Computed values

When amorphous La31Al30Zr30Nb9 oxide is calculated with r2SCAN+rVV10 (remark: a learned potential made the glass), the density ρ is 5.107 g/cm3, the Young's modulus of elasticity is 96.416 GPa, the average cation coordination number is 5.937, the average bond length d_avg is 2.181 Å and the formation energy is -3.501 eV/atom.
We ran r2SCAN+rVV10 on amorphous Si0.05As0.14Te0.81 (remark: a learned potential made the glass) and found that its density ρ is 5.422 g/cm3, its Young's modulus of elasticity is 18.449 GPa, its average coordination number is 2.413, its average bond length d_avg is 2.729 Å and its formation energy is 0.109 eV/atom.
We ran r2SCAN+rVV10 on amorphous silicon boron oxynitride (B/(Si+B) = 0.23, N/(N+O) = 0.23) (remark: a learned potential made the glass) and found that its density ρ is 2.317 g/cm3, its Young's modulus of elasticity is 84.150 GPa, its average cation coordination number is 3.744, its average bond length d_avg is 1.610 Å and its formation energy is -2.359 eV/atom.
When amorphous SnO2–Sb2O5 (98 mol% SnO2, 2 mol% Sb2O5) is calculated with r2SCAN+rVV10 (remark: a learned potential made the glass), the density ρ is 6.60 g/cm3.
We ran r2SCAN meta-GGA on amorphous Fe0.68Co0.11B0.21 (remark: a learned potential made the glass) and found that its density ρ is 7.441 g/cm3, its average coordination number is 12.14, its average bond length d_avg is 2.460 Å and its formation energy is 0.017 eV/atom.
We ran r2SCAN+rVV10 on amorphous Ge0.22Sb0.22Te0.22Se0.34 (remark: a learned potential made the glass) and found that its density ρ is 5.23 g/cm3.
We ran a learned potential on amorphous Si0.55Y0.38Al0.07O1.775 and found that its density ρ is 3.469 g/cm3, its atomic density is 72.906 atoms/nm³ and its average cation coordination number is 5.006.
When amorphous Ge0.34Sb0.31Te0.35 is calculated with r2SCAN+rVV10 (remark: a learned potential made the glass), the density ρ is 5.682 g/cm3, the Young's modulus of elasticity is 30.744 GPa, the average coordination number is 3.077, the average bond length d_avg is 2.722 Å and the formation energy is 0.083 eV/atom.
We ran a learned potential on amorphous Al47Si38Sr15 oxynitride with 37% N and found that its density ρ is 3.159 g/cm3, its atomic density is 78.459 atoms/nm³ and its average cation coordination number is 4.562.
When amorphous La0.51Ta0.49O1.99 is calculated with r2SCAN+rVV10 (remark: a learned potential made the glass), the density ρ is 7.20 g/cm3.
When amorphous Mo80Si20 is calculated with r2SCAN meta-GGA (remark: a learned potential made the glass), the density ρ is 8.92 g/cm3.
We ran r2SCAN meta-GGA on amorphous Co0.89Sc0.11 (remark: a learned potential made the glass) and found that its density ρ is 7.939 g/cm3, its average coordination number is 12.525, its average bond length d_avg is 2.577 Å and its formation energy is 0.011 eV/atom.
We ran r2SCAN+rVV10 on amorphous Ge0.25Sb0.05Te0.53S0.17 (remark: a learned potential made the glass) and found that its density ρ is 4.94 g/cm3.
We ran r2SCAN+rVV10 on amorphous Ge0.36As0.3Se0.34 (remark: a learned potential made the glass) and found that its density ρ is 4.780 g/cm3, its Young's modulus of elasticity is 32.691 GPa, its average coordination number is 3.013, its average bond length d_avg is 2.458 Å and its formation energy is -0.044 eV/atom.
When amorphous Hf0.59Si0.41O2 is calculated with r2SCAN+rVV10 (remark: a learned potential made the glass), the density ρ is 6.31 g/cm3.
When amorphous aluminum silicon oxynitride (Si/(Al+Si) = 0.12, N/(N+O) = 0.5) is calculated with r2SCAN+rVV10 (remark: a learned potential made the glass), the density ρ is 3.09 g/cm3.